Compound; Space group; Functional; Density of states within about 0.2 eV of the Fermi level [states/eV per atom]; Mean Fermi velocity [10⁵ m/s]
MgPd₂Cu; P4/mmm; TPSS; 0.211; 7.864